Simulation summary

formula; case; method; remark; binding energy of the Ti 2p3/2 photoemission line (zero at the Fermi level, calibrated using one measured line) [eV]
bare (001) surface of C54-TiSi2; "surface Ti atom (bonded to 8 Si, and to N of the adsorbate; 0.2 Å above the adsorbate-free surface's top heavy atom; one of 3 alike) beside reacted Ta(NMe2)5 (split into C8H24N4Ta (on Si and Ti) and C2H6N (on Ti)), θ = 0.64 nm⁻²"; RPBE ΔSCF on r²SCAN+rVV10 geometries; "its lab check passed, but had no case like this; the thin slab distorts; the surface is metastable, as it has a lower form; its calibration, in a metal, may not carry over; other products may be lower"; 454.22
bare TiN (100) substrate; "surface Ti atom (bonded to 5 N, and to Cl of the adsorbate; 0.1 Å below the adsorbate-free surface's top heavy atom; one of 3 alike) beside intact adsorbed AlCl3, θ = 0.86 nm⁻²"; r²SCAN ΔSCF on r²SCAN+rVV10 geometries; "its lab check passed, but had no case like this; its calibration, in a metal, may not carry over"; 454.79